Calculated properties

Within HSE06 hybrid DFT, Cr(Al) in 2H-AlN (charge -2, spin 5/2, about C3v symmetry, nucleus: Al with 4 N at 1.87 to 1.90 Å, 5.3 Å from the atom with the most spin, mean of 6 alike) is found to have a quadrupole coupling eQVzz/h of ²⁷Al of 2.18 MHz, a field-gradient asymmetry η of 0.80, a net spin on the atom (in its Voronoi cell) of 0.002 electrons, a net s spin on the atom (in its PAW sphere) of 0.001 electrons and a net p spin on the atom (in its PAW sphere) of 0.001 electrons.
Ca on Al's site next to a vacancy of O in α-Al2O3 (space group R-3c) (charge 0, spin 1/2, about C1 symmetry, nucleus: Al with 5 O at 1.83 to 1.96 Å, with the most spin) was studied in PBEsol on HSE06 geometries (remark: the sign means little, as η is near 1), where its quadrupole coupling eQVzz/h of ²⁷Al equals 3.00 MHz.